Ba2AlGa3O8 [P1]
functional: rev-vdW-DF2
remark: doubtful: it includes the strain energy of another functional's geometry
energy of mixing from BaAl2O4 and BaGa2O4 in the C2 structure: 4.809 meV/atom

V2NSb [P63/mmc], on the lattice of V2NAs
functional: TPSS
computed band gap: 0.00 eV

Ge2Sn3 [No. 160], under biaxial strain of +4.5% in the (0001) plane
functional: HSE06 hybrid DFT
computed band gap: 0.00 eV

MgCdRh2N2 [No. 123]
functional: r2SCAN meta-GGA
density of states within about 0.2 eV of the Fermi level: 0.471 states/eV per atom
shear modulus (Hill average): 53.40 GPa
Young's modulus (Hill average): 142.8 GPa
elastic constant C11: 168.9 GPa
elastic constant C12: 73.28 GPa
elastic constant C13: 108.7 GPa